Simulation summary

Calculations on initially bare amorphous HfO2, after replacing 2.5 O per nm² by 2 Br each (1.20 nm² cell) with r2SCAN+rVV10 (remark: a rebuilt layer, which a real surface needn't reach; from a provisional projection; one patch of a glass that a learned potential made) yield a mean ICOHP of the intact back bonds to O before the modification (surface Hf bonded to 1 Br of the added atoms) of -4.74 eV and a mean ICOHP of the intact back bonds to O after the modification (surface Hf bonded to 1 Br of the added atoms) of -4.82 eV.

Calculations on a rearranged form of amorphous InGaZnO4 with OH, after adsorbing 0.9 HF per nm² (1.16 nm² cell) with r2SCAN+rVV10 (remark: from a provisional projection; one patch of a glass that a learned potential made) yield a mean ICOHP of the intact back bonds to O before the modification (surface Ga bonded to 1 F of the added atoms) of -5.90 eV and a mean ICOHP of the intact back bonds to O after the modification (surface Ga bonded to 1 F of the added atoms) of -4.97 eV.